According to r2SCAN, F_P in gallium phosphide has a nearest-neighbour F–Ga distance, charge state +2 of 2.06 Å, an off-centre displacement of the F atom at charge +2 of 0.64 Å, a nearest-neighbour F–Ga distance, charge state 0 of 2.03 Å and an off-centre displacement of the F atom at charge 0 of 1.04 Å.
According to LAK ΔSCF on r2SCAN geometries, an O atom (bonded to 1 Si at 1.67 Å and 1 W at 1.91 Å with an angle of 103°; 2.1 Å into the amorphous SiO2 from the electrode's outer plane) in a stack of amorphous SiO2 film with W(110) top and bottom electrodes and 1.8 × 10¹⁴ cm⁻² of extra oxygen (remark: atoms' shifts narrowly missed their lab check; one small model of the interface; the stack has a lower, rebuilt form; the shift's zero is unsure by a few tenths of an eV) has an O 1s BE shift (reference: mean peak position in amorphous SiO2, 3–5.5 Å from the metal) of -2.62 eV.
According to rev-vdW-DF2, the reaction Ru(PhEt)(chd)(g) + 8 O2(g) → Ru(s) + C6H6(g) + 8 CO2(g) + 6 H2(g) (PhEt: ethylbenzene, chd: 1,3-cyclohexadiene) (remark: this method missed its lab check, putting depositions too far uphill) has a ΔEel for the reaction of -31.42 eV, a reaction Gibbs energy at 200 °C with all gaseous species at partial pressures of 1 bar of -35.76 eV, a reaction Gibbs energy at 300 °C with all gaseous species at partial pressures of 1 bar of -36.47 eV and a reaction Gibbs energy at 400 °C with all gaseous species at partial pressures of 1 bar of -37.20 eV.
At the B2GP-PLYP-D3(BJ)//ωB97X-D3(BJ) level, the gas-phase dissociative ionization e⁻ + CH2=C=O → CH2C⁺ + O + 2 e⁻ (parent molecule: ketene) (remark: this method's mean absolute error is over its lab check's limit) shows a 0 K thermochemical limit for the reaction of 18.58 eV.